## interface between Rh and BeTe(001)
r²SCAN with HSE06 band edges results
remark: this method failed a lab check: a barrier's change between two contacts on one III–V crystal; this method failed a lab check: a barrier's change between two nitrides or other such compounds on Si or Ge
electron barrier: 2.04 eV
hole barrier: 0.365 eV

## interface between Sn and InAs(001)
r²SCAN with HSE06 band edges results
remark: this method failed a lab check: a barrier's change between two contacts on one III–V crystal; this method failed a lab check: a barrier's change between two nitrides or other such compounds on Si or Ge
electron barrier: -0.759 eV
hole barrier: 1.01 eV

## Pnma SrCO₃(001) contacted by Fm-3m Ag(111), fit 2
r²SCAN+rVV10 with HSE06 band edges results
remark: this method failed a lab check: a barrier's change between two metals on one substrate
electron barrier: 3.70 eV
hole barrier: 2.70 eV

## P-4m2 AlInP₂(100) [zincblende (110)] contacted by P6/mmm AlB₂(10-12)
r²SCAN+rVV10 with HSE06 band edges results
remark: this method failed a lab check: a barrier's change between two metals on one substrate
electron barrier: 0.824 eV
hole barrier: 1.36 eV

## α-FeSi2 on CdTe(001)
r²SCAN with HSE06 band edges results
remark: this method failed a lab check: a barrier's change between two contacts on one III–V crystal; this method failed a lab check: a barrier's change between two nitrides or other such compounds on Si or Ge
electron barrier: 0.539 eV
hole barrier: 0.704 eV

## P4mm PbTiO₃(100) contacted by P6₃/mmc TaS₂(0001)
r²SCAN+rVV10 with HSE06 band edges results
remark: this method failed a lab check: a barrier's change between two metals on one substrate
electron barrier: 2.59 eV
hole barrier: 0.272 eV

## P4₂/mnm CoF₂(110) contacted by Fm-3m Au(100)
r²SCAN+rVV10 with HSE06 band edges results
remark: this method failed a lab check: a barrier's change between two metals on one substrate
electron barrier: 2.70 eV
hole barrier: 2.26 eV

## P6₃/mmc CaIn₂P₂(0001) contacted by P6₃/mmc Ta₂GaC(0001)
r²SCAN+rVV10 with HSE06 band edges results
remark: this method failed a lab check: a barrier's change between two metals on one substrate
electron barrier: 1.20 eV
hole barrier: -0.0578 eV

## Cmce LaOS(110) contacted by Pm-3m RuAl(100), fit 2
r²SCAN+rVV10 with HSE06 band edges results
remark: this method failed a lab check: a barrier's change between two metals on one substrate
electron barrier: 1.40 eV
hole barrier: 1.12 eV

## Pnnm OsAs₂(101) contacted by Fm-3m GdSb(100)
r²SCAN+rVV10 with HSE06 band edges results
remark: this method failed a lab check: a barrier's change between two metals on one substrate; 4f levels left out
electron barrier: 0.640 eV
hole barrier: 0.614 eV

## Cmcm NiB(010) on P42/mnm MgF2(100)
r²SCAN+rVV10 with HSE06 band edges results
remark: this method failed a lab check: a barrier's change between two metals on one substrate
electron barrier: 2.92 eV
hole barrier: 6.71 eV

## P63/mmc Lu(0001) on P63/mmc WS2(0001)
r²SCAN+rVV10 with HSE06 band edges results
remark: this method failed a lab check: a barrier's change between two metals on one substrate
electron barrier: 0.548 eV
hole barrier: 0.956 eV